Computed values

1. Zn on In's site with added H near the interface of amorphous HfO2 on amorphous In2O3, 3.1 Å into the amorphous In2O3 from interface 1: r²SCAN (remark: one site in one model; includes a wider rearrangement of the stack; its depth differs with its charge; not checked against measurements) dissociation energy for release of a free H atom, defect charge q = 0 in both initial and final states 5.18 eV, energy released on binding a free H atom, with the Fermi level at mid-gap of amorphous In₂O₃ 4.87 eV
2. cobalt metal (Co) (P6₃/mmc, no. 194), step along [1-210] (that of faces tilted towards (10-10)) on the (10-11) surface, unreconstructed, terrace ending in a close pair of planes, one layer high, from the vicinal (20-21) surface with terraces 8.0 Å wide, lowest-energy edge termination in PBEsol, whose least coordinated atom is Co with 8 neighbours, mean over the Co atoms with 8 neighbours within 2.92 Å: GGA-PBEsol outward displacement from the bulk position normal to the vicinal surface -0.08 Å, average relative bond-length change Δd/d_bulk -1.1 %, centre of the occupied d band (ε_d − E_F) -2.02 eV, site-resolved magnetic moment 1.75 Bohr magnetons
3. decomposition step Me-amd* → CH₃NC(CH₃)NCH₂* + H* on the Co/Si termination of CoSi₂(110), Me-amd: N,N'-dimethylacetamidinate: rev-vdW-DF2 (remark: not checked against measurements) reaction energy for separately adsorbed reactants and products -0.16 eV
4. alpha-aluminum(III) oxide (R3̄c, no. 167), Si-La pair (Si_Al–La_Al), charge 0, spin 1/2, about C1 symmetry, nucleus: La with 9 O at 2.09 to 2.97 Å, part of the defect, 2.94 Å from the atom with the most spin: HSE (remark: this charge is never the stable one; the isotropic part lacks core polarization) principal ¹³⁹La hyperfine coupling of smallest magnitude 35.8 MHz, principal ¹³⁹La hyperfine coupling of second-largest magnitude 38.4 MHz, principal ¹³⁹La hyperfine coupling of largest magnitude 49.6 MHz
5. interstitial O near the a-HfO₂/a-Al₂O₃ interface, 3.2 Å into the amorphous HfO2 from interface 2, bonded to 1 Al + 1 Hf + 1 O at charge +2, bonded to 1 Al + 2 Hf at charge -2: HSE (remark: one site in one model; its depth differs with its charge; this method missed its lab check) E_t − E_v (0/-2), a-HfO₂ 1.84 eV, trap level (0/-2) below E_C of a-HfO₂ 3.71 eV, E_t − E_v (0/-2), a-Al₂O₃ 1.59 eV, trap level (0/-2) below E_C of a-Al₂O₃ 3.85 eV
6. amorphous Ga-Zn oxide (Ga:Zn = 5:1), O atom (bonded to 3 Ga; 3.71 Å from the defect) at an O vacancy holding one H (charge +1; as H on metal; the missing O was bonded to 3 Ga; nearest metals Ga at 1.8 Å, Ga at 2.1 Å, Ga at 2.9 Å, Ga at 3.1 Å and Ga at 3.7 Å): LAK on r2SCAN geometries (remark: such values missed their lab check; a learned potential made the glass; includes a lasting rearrangement of the glass) ¹⁷O C_Q 5.93 MHz
7. a-In-Ga-O (cation ratio In:Ga = 1:1), O atom (bonded to 2 In and 1 Ga; 2.59 Å from the defect) at an O vacancy holding one H (charge -1; as H on metal; the missing O was bonded to 2 In and 1 Ga; nearest metals Ga at 1.5 Å, In at 1.8 Å, In at 2.3 Å, Ga at 3.0 Å and Ga at 3.3 Å): r²SCAN (remark: not checked against measurements; a learned potential made the glass; it may ionize in a larger cell; metals trap two of the electrons, and in HSE06 such forms are almost never as stable as charge +1; without the cell's charged background, about 0.2 eV higher per unit of positive charge; with the core hole its sign may differ) initial-state O 1s core-level binding energy shift relative to the O average in the defect-free film -0.16 eV, initial-state O 1s core-level shift (CLS) from the same atom's binding energy in the pristine structure 0.01 eV
8. diamond cubic Si (Fd-3m), Au on Si's site next to interstitial Cr, charge -1, spin 2, about Cs symmetry, nucleus: Si with 4 Si at 2.36 Å, 6.08 Å from the atom with the most spin, mean of 2 alike: DD-PBE0 on HSE06 geometries (remark: sensitive to the k-mesh) net spin within the atom's Voronoi cell -0.018 electrons